{"formula": "La2AgAl7", "sg": "P-4m2", "case": "neutral La interstitial, 30-atom cell", "xc": "DFT (PBEsol)", "density of states within about 0.4 eV of the Fermi level [states/eV per atom]": 0.455}
{"formula": "CuGeSr", "sg": "P-6m2", "case": "neutral Vac(Cu) center, 24 atoms/cell", "xc": "DFT (r2SCAN)", "density of states within about 0.4 eV of the Fermi level [states/eV per atom]": 0.548}
{"formula": "gamma-Nb4N3", "sg": "I4/mmm", "case": "Pb substituting for Nb (5-fold site), 1 in 20", "xc": "DFT (PBEsol)", "density of states within about 0.4 eV of the Fermi level [states/eV per atom]": 0.417}
{"formula": "AsSb", "sg": "Imm2", "xc": "HLE17", "remark": "doubtful", "density of states within about 0.4 eV of the Fermi level [states/eV per atom]": 0.109}
{"formula": "C11b PdTi2", "case": "As(Pd) center, 1-in-9 replacement", "xc": "GAM", "density of states within about 0.4 eV of the Fermi level [states/eV per atom]": 0.856}
{"formula": "RhIn2", "sg": "P4/mmm", "case": "Ru substituting for Rh, 1 in 8", "xc": "hybrid DFT (HSE06)", "density of states within about 0.4 eV of the Fermi level [states/eV per atom]": 0.389}
{"formula": "Rh6SbSn", "sg": "Fm-3m", "case": "As(Sn) center, 1-in-4 replacement", "xc": "DFT (PBEsol)", "density of states within about 0.4 eV of the Fermi level [states/eV per atom]": 0.915}
{"formula": "AlC3Mo2Nb2", "sg": "P6_3/mmc", "case": "W(Mo) center, 25% W doping", "xc": "hybrid DFT (HSE06)", "density of states within about 0.4 eV of the Fermi level [states/eV per atom]": 0.357}
{"formula": "Cu2SnTe3", "sg": "Cm", "case": "Pb(Sn) center, 1-in-5 replacement", "xc": "DFT (PBEsol)", "density of states within about 0.4 eV of the Fermi level [states/eV per atom]": 0.289}
{"formula": "LiCu2AgO4", "sg": "Pmm2", "xc": "hybrid DFT (HSE06)", "remark": "doubtful: a missing or small moment may come from starting with too little spin, or none", "density of states within about 0.4 eV of the Fermi level [states/eV per atom]": 0.270}
{"formula": "FeIn2O4", "sg": "I41/amd", "case": "Sb substituting for Fe, 1 in 4", "xc": "DFT (PBEsol)", "density of states within about 0.4 eV of the Fermi level [states/eV per atom]": 0.407, "spin polarisation near the Fermi level [%]": -84.63, "net spin moment of the cell [μB]": 11.77, "largest spin moment on one atom [μB]": 3.383}
{"formula": "La2NiAu3Ge4", "sg": "P-4m2", "case": "neutral Ge vacancy (site 1 of 3), 30-atom cell", "xc": "r2SCAN+SOC", "density of states within about 0.4 eV of the Fermi level [states/eV per atom]": 0.486}